{"compound": "CsPaSe3", "space_group": "P63/mmc", "method": "r²SCAN+rVV10", "formation energy [eV atom⁻¹]": -1.6}
{"compound": "CuGe4Na3", "space_group": "Pmmn", "method": "DFT (PBE)", "formation energy [eV atom⁻¹]": -0.1}
{"compound": "P3Zr4", "space_group": "R-3m", "method": "r²SCAN+rVV10", "formation energy [eV atom⁻¹]": -1.3}
{"compound": "Bi2ILaO4", "space_group": "P4/mmm", "method": "DFT (PBE)", "formation energy [eV atom⁻¹]": -1.9}
{"compound": "bismuth orthoniobate", "space_group": "I41/a", "method": "r²SCAN+rVV10", "formation energy [eV atom⁻¹]": -2.3}
{"compound": "trisodium thioantimonite", "space_group": "R3m", "method": "r2SCAN meta-GGA", "formation energy [eV atom⁻¹]": -1.0}
{"compound": "Co3Fe2Lu", "space_group": "P6/mmm", "method": "DFT (PBE)", "formation energy [eV atom⁻¹]": -0.1}
{"compound": "AsP2Sc4", "space_group": "I-42d", "method": "r2SCAN meta-GGA", "formation energy [eV atom⁻¹]": -1.4}
{"compound": "O3PdZn", "space_group": "R-3", "method": "r2SCAN meta-GGA", "formation energy [eV atom⁻¹]": -0.9}
{"compound": "CdGa4Sb4Te", "space_group": "Cm", "method": "r²SCAN+rVV10", "formation energy [eV atom⁻¹]": -0.2}
{"compound": "O2Sc2Se", "space_group": "P63/mmc", "method": "r²SCAN+rVV10", "formation energy [eV atom⁻¹]": -3.3}
{"compound": "CuS2Y", "space_group": "R-3m", "method": "DFT (PBE)", "formation energy [eV atom⁻¹]": -1.3}
{"compound": "I7STa3", "space_group": "P3m1", "method": "r²SCAN+D3", "formation energy [eV atom⁻¹]": -0.6}
{"compound": "EuH2Rh", "space_group": "P4/mmm", "method": "r2SCAN meta-GGA", "formation energy [eV atom⁻¹]": -0.6}
{"compound": "LaNO2Tc", "space_group": "Pnma", "method": "r2SCAN meta-GGA", "formation energy [eV atom⁻¹]": -2.0}
{"compound": "Al2As3B", "space_group": "Cc", "method": "HSEsol", "formation energy [eV atom⁻¹]": -0.3}